DFT results

At the PBE level, an As atom occupying a S lattice site in B1 barium sulphide (1 of 16 replaced) (remark: doubtful: it includes the strain energy of another functional's geometry) shows a substitution energy of 3.16 eV.
According to PBE+D3(BJ), Zn substituting for Ag in delafossite AgInO2 in R-3m (1 in 7) (remark: doubtful: it includes the strain energy of another functional's geometry) has a substitution energy of -0.66 eV.
At the LAK level, a Sr atom occupying a La lattice site in lanthanum hexaboride in Pm-3m (1 of 4 replaced) (remark: doubtful: it includes the strain energy of another functional's geometry) shows a substitution energy of 0.57 eV.
According to PBEsol, a Hf atom occupying a Bi lattice site in lithium hexafluorobismuthate in R-3 (1 of 4 replaced) (remark: doubtful: it includes the strain energy of another functional's geometry) has a substitution energy of -7.70 eV.
At the PET-OMat-S (machine-learned potential) level, a Mg atom occupying a Ni lattice site in potassium nickel selenide (KNi2Se2) in I4/mmm (1 of 10 replaced) shows a substitution energy of -1.39 eV.
At the r²SCAN level, an Al atom occupying a Si lattice site (site 3 of 3) in MoSi3C4 in P3m1 (1 of 12 replaced) shows a substitution energy of 0.81 eV.
At the PET-MAD-S 1.6+D3(BJ) (machine-learned potential) level, As substituting for Se in 1T-SnSe2 in P-3m1 (1 in 18) (remark: doubtful: it relaxed to a cell whose proportions differ from the given one's by over 8%) shows a substitution energy of 1.73 eV.
According to SevenNet-l3i5 (machine-learned potential), a Zn atom occupying an Al lattice site in nickel aluminum bismuth antimonide (Ni12Al2BiSb) in Fmm2 (1 of 4 replaced) has a substitution energy of 1.14 eV.
According to PBE, a Si atom occupying a Ga lattice site in ordered Ga0.5Al1.5O3 in R3 (1 of 4 replaced) has a substitution energy of 1.45 eV.
At the r2SCAN+D3(BJ) level, Pb substituting for Al (site 3 of 5) in Al5P2As3 in R3m (1 in 15) (remark: doubtful: it includes the strain energy of another functional's geometry) shows a substitution energy of 2.50 eV.
According to PBE, a Sb atom occupying a Sn lattice site in lanthanum calcium tin oxide (La2CaSnO6) in R-3 (1 of 4 replaced) has a substitution energy of 1.82 eV.
At the PET-OMat-S+D3(BJ) (machine-learned potential) level, a B atom occupying a Si lattice site in ordered Ge1.5Si1.5N4 in R3 (1 of 6 replaced) shows a substitution energy of 2.60 eV.
At the LDA level, Hg substituting for Ag in AgCd2CCl in Pm (1 in 6) (remark: doubtful: it includes the strain energy of another functional's geometry) shows a substitution energy of 0.30 eV.
According to PET-MAD-S 1.6 (machine-learned potential), an Al atom occupying a Si lattice site (4-fold site) in thorium rhodium silicide (ThRhSi3) in I4mm (1 of 15 replaced) has a substitution energy of -0.41 eV.
At the PET-OMat-S (machine-learned potential) level, a Br atom occupying a Te lattice site in scandium nickel telluride (Sc6NiTe2) in P31m (1 of 6 replaced) shows a substitution energy of 1.06 eV.
According to PBE+D3(BJ), a Ta atom occupying a Nb lattice site in niobium disulphide in P63/mmc (1 of 8 replaced) has a substitution energy of -0.02 eV.
At the vdW-DF-cx level, a Ta atom occupying a W lattice site (site 1 of 2) in tin tungsten oxide (SnWO5) in Pm (1 of 4 replaced) (remark: doubtful: it includes the strain energy of another functional's geometry) shows a substitution energy of -1.24 eV.
According to PBEsol, a Si atom occupying a N lattice site in Ga4NPAs2 in I-4 (1 of 4 replaced) has a substitution energy of 1.65 eV.
According to PBEsol, a N atom occupying an O lattice site (next to 1 Cd and 3 Mg) in magnesium cadmium zinc oxide (MgCdZnO3) in P1 (1 of 12 replaced) has a substitution energy of 5.40 eV.
At the LDA level, Sb substituting for C in C in Fd-3m (1 in 54) (remark: doubtful: it includes the strain energy of another functional's geometry) shows a substitution energy of 16.60 eV.
According to r²SCAN, a Mg atom occupying an Ag lattice site in L12 Ag3In (1 of 24 replaced) (remark: doubtful) has a substitution energy of -0.36 eV.
At the PBE level, a Ge atom occupying an As lattice site (next to 1 Al, 1 As and 2 Ga) in ordered Ga0.5Al0.5As in P2/m (1 of 16 replaced) (remark: doubtful: it includes the strain energy of another functional's geometry) shows a substitution energy of 0.91 eV.
According to rev-vdW-DF2, a Sb atom occupying a Se lattice site (next to 2 Sn and 1 Ta) in TaSnS2Se2 in Pm (1 of 8 replaced) has a substitution energy of 0.92 eV.
According to PET-OMat-S (machine-learned potential), a S atom occupying a C lattice site in HfTiCSi in Pmc21 (1 of 8 replaced) has a substitution energy of -0.43 eV.
According to PET-OMAD-S (machine-learned potential), an In atom occupying a Si lattice site (next to 3 C) in CSi3 in R3m (1 of 21 replaced) has a substitution energy of 0.12 eV.
According to PBEsol, a Cl atom occupying an O lattice site in disilicon dinitride oxide in Cmc21 (1 of 6 replaced) has a substitution energy of 6.43 eV.
At the PBE level, a Sn atom occupying an Al lattice site (site 2 of 2) in ordered In0.5Ga0.5AlO3 in R3 (1 of 8 replaced) shows a substitution energy of 5.59 eV.
According to r2SCAN+rVV10, a P atom occupying a Si lattice site (next to 4 Si) in GeSi2 in P3m1 (1 of 36 replaced) has a substitution energy of 0.36 eV.
According to PBE, W substituting for Mo in beta-MoGe2 in I4/mmm (1 in 9) has a substitution energy of 0.64 eV.
According to PBE+D3(BJ), a Cl atom occupying a Se lattice site (next to 3 Nb) in NbWSe2Te2 in P3m1 (1 of 8 replaced) has a substitution energy of -0.88 eV.
At the r²SCAN level, a W atom occupying a Mo lattice site (next to 2 S, 1 Se and 3 Te) in a sheet of ordered MoSe0.25S0.75Te (1 of 16 replaced) (remark: doubtful: it includes the strain energy of another functional's geometry) shows a substitution energy of 0.46 eV.
According to MACE-MPA-0 (machine-learned potential), Bi substituting for Zr in Ba2TiZrO6 in Fm-3m (1 in 4) has a substitution energy of 7.34 eV.